Computed values

Eliashberg theory (on r2SCAN's linear response, with PBEsol's spin-orbit correction) predicts that Hf₂PbC MAX phase has a product λ⟨ω²⟩ of EPC constant and mean square phonon frequency in r2SCAN, with any SOC correction of 317 meV² and an Allen-Dynes logarithmic average frequency ωln (r2SCAN, any SOC correction included) of 15.2 meV. DFT (r2SCAN) gives SrCu₅P₂ in Immm, No. 71 a product λ⟨ω²⟩ of EPC constant and mean square phonon frequency in r2SCAN, with any SOC correction of 154 meV² and an electron-phonon-coupling-weighted log-average phonon energy of 15.3 meV. DFT (r2SCAN) gives NiZnAl₄ in I4₁/amd, No. 141 a product λ⟨ω²⟩ of EPC constant and mean square phonon frequency in r2SCAN, with any SOC correction of 271 meV² and an Allen-Dynes logarithmic average frequency ωln (r2SCAN, any SOC correction included) of 24.6 meV. DFT (r2SCAN) predicts that KNa₂ in P6₃/mmc, No. 194 has a product λ⟨ω²⟩ of EPC constant and mean square phonon frequency in r2SCAN, with any SOC correction of 20 meV² and an Allen-Dynes logarithmic average frequency ωln (r2SCAN, any SOC correction included) of 9.0 meV. DFT (r2SCAN) predicts that LiSc₄Al₃ in R3̄m, No. 166 has a product λ⟨ω²⟩ of EPC constant and mean square phonon frequency in r2SCAN, with any SOC correction of 170 meV² and an Allen-Dynes logarithmic average frequency ωln (r2SCAN, any SOC correction included) of 21.4 meV. Eliashberg theory (on r2SCAN's linear response, with PBEsol's spin-orbit correction) gives Sc₂GaSn₃ in I4₁/amd, No. 141 a product λ⟨ω²⟩ of EPC constant and mean square phonon frequency in r2SCAN, with any SOC correction of 110 meV² and an Allen-Dynes logarithmic average frequency ωln (r2SCAN, any SOC correction included) of 12.4 meV. DFT (r2SCAN) gives MgZr₃Zn₄ in I4/mmm, No. 139 a product λ⟨ω²⟩ of EPC constant and mean square phonon frequency in r2SCAN, with any SOC correction of 66 meV², an Allen-Dynes logarithmic average frequency ωln (r2SCAN, any SOC correction included) of 13.8 meV and a depairing critical current density in the clean limit of 0.00 MA/cm². Eliashberg theory (on r2SCAN's linear response, with PBEsol's spin-orbit correction) predicts that YSnGe in Cmcm, No. 63 has a product λ⟨ω²⟩ of EPC constant and mean square phonon frequency in r2SCAN, with any SOC correction of 108 meV² and an Allen-Dynes logarithmic average frequency ωln (r2SCAN, any SOC correction included) of 12.8 meV. DFT (r2SCAN) gives ScCu₂ in I4/mmm, No. 139 a product λ⟨ω²⟩ of EPC constant and mean square phonon frequency in r2SCAN, with any SOC correction of 91 meV² and an electron-phonon-coupling-weighted log-average phonon energy of 14.8 meV. DFT (r2SCAN) predicts that Ti₆C₄As in Cmcm, No. 63 has a product λ⟨ω²⟩ of EPC constant and mean square phonon frequency in r2SCAN, with any SOC correction of 346 meV² and an Allen-Dynes logarithmic average frequency ωln (r2SCAN, any SOC correction included) of 38.0 meV. DFT (r2SCAN) predicts that BaCuGa in P2₁3, No. 198 has a product λ⟨ω²⟩ of EPC constant and mean square phonon frequency in r2SCAN, with any SOC correction of 27 meV² and an electron-phonon-coupling-weighted log-average phonon energy of 10.2 meV. DFT (r2SCAN) gives Ti₄Rh₇Si₆ in Im3̄m, No. 229 a product λ⟨ω²⟩ of EPC constant and mean square phonon frequency in r2SCAN, with any SOC correction of 151 meV² and an electron-phonon-coupling-weighted log-average phonon energy of 15.1 meV.